Calculated properties

| crystal | symmetry | case | theory | remark | result |
|---|---|---|---|---|---|
| Ti-Fe-Ir compound Ti3FeIr2 | No. 123 | (1 1 0) slab, 10.3 Å film | vdW-DF | doubtful: it includes the strain energy of another functional's geometry | surface energy 2.19 J/m2 |
| ordered MgSe0.5Te0.5(10-10) surface | No. 166 | 10.4 Å film | hybrid DFT (HSE06) | - | ionization energy 4.71 eV |
| Sr6SeTe5 | C2/m | (010) surface, 20.8 Å film | EV93 | - | ionization energy 3.99 eV |
| ordered Hf3.5Ti0.5C3N | No. 8 | B_N (site 2 of 2), 1 in 4 | PBEsol+DMFT | - | largest lasting moment of a d shell in the paramagnet 0.042 μB; largest instantaneous moment of a d shell 1.480 μB |
| hafnium niobium tungsten carbide Hf2Nb2WC5 | No. 160 | O_C (next to 3 Hf and 3 W), 1 in 20 | DFT (r2SCAN) | - | substitution energy -3.07 eV |
| Ti2Pt6Cu3Ag | Cm | - | r²SCAN+SOC | - | calculated band gap 0.00 eV |
| Ni-Au-Ga compound Ni4AuGa3 | No. 123 | neutral Au_Ga (site 1 of 3), 32-atom cell | r²SCAN+rVV10 | - | density of states within about 0.4 eV of the Fermi level 0.465 states/eV per atom |
| silver(III) fluoride | No. 204 | - | r²SCAN-L | - | density of states within about 0.4 eV of the Fermi level 0.266 states/eV per atom |
| Sc-Pd-Pt-Bi compound Sc2PdPt8Bi | No. 8 | close pair | DFT (r2SCAN) | - | density of states within about 0.4 eV of the Fermi level 0.489 states/eV per atom; interaction energy of the pair (negative for attraction) -0.284 eV |
| TiGeN2O | No. 9 | - | hybrid DFT (HSE06) | - | calculated widest gap near the Fermi level 3.996 eV; calculated gap between filled and empty levels 3.996 eV |
| hafnium zirconium carbide Hf4Zr3C7 | No. 8 | Si_C (site 4 of 7), 1 in 21 | r²SCAN+D3(BJ) | - | density of states within about 0.4 eV of the Fermi level 0.151 states/eV per atom |
| titanium zinc nitride Ti3ZnN | No. 194 | (10-10) slab, 4.9 Å film | DFT (r2SCAN) | - | mean distance to the nearest neighbour 2.182 Å; distance between the film's outermost nuclei 3.249 Å; shortest distance between two atoms 2.031 Å |
| ordered In0.125Ga0.875Se0.5S0.5 | No. 6 | neutral V_Se (site 2 of 4), 32-atom cell | HSE06+D3(BJ) | - | calculated widest gap near the Fermi level 0.886 eV; calculated gap between filled and empty levels 0.886 eV |
| Mg-Mn-Au compound Mg2MnAu9 | No. 123 | neutral V_Au (site 4 of 4), 24-atom cell | DFT-PBEsol | - | density of states within about 0.4 eV of the Fermi level 0.361 states/eV per atom; spin polarisation near the Fermi level -18.80 %; net spin moment of the cell 9.014 μB; largest spin moment on one atom 4.229 μB |
| Zr-Pt-Zn compound ZrPt5Zn4 | No. 123 | (1 1 0) slab, 4.1 Å film | hybrid DFT (HSE06) | - | calculated band gap 0.00 eV |
| Ta-Nb-In compound TaNbIn | No. 107 | (1 0 0) slab, 8.7 Å film | hybrid DFT (HSE06) | doubtful: it includes the strain energy of another functional's geometry | surface energy 2.41 J/m2 |